Calculated properties

r2SCAN+U+rVV10 predicts that Ag5NiBr8 [Immm] has an enthalpy of formation of -0.46 eV per atom. r2SCAN+rVV10 predicts that IrCo3Se8 [C2/m, monoclinic] has an enthalpy of formation of -0.30 eV per atom. r2SCAN predicts that Zn4Ag2Mg3 [C2/m, monoclinic] has an enthalpy of formation of -0.09 eV per atom. r2SCAN gives Sn3Au4PdBa2 [P-4m2, tetragonal] an enthalpy of formation of -0.60 eV per atom.